DFT results

Nb2S2SeTe (P3m1) (P3m1 chemical order, 8% hetero-pairs) was studied in MACE-MPA-0 (machine-learned potential) (remark: doubtful: it includes the strain energy of another functional's geometry), where its relative energy vs. the P3m1 ordering with 23% heteroatomic pairs equals -9.240 meV atom⁻¹.